| formula | case | functional | workfunction [eV] |
|---|---|---|---|
| B27-TiB(0 0 1) surface | 11.3 Å film | DFT-PBE | 3.70 |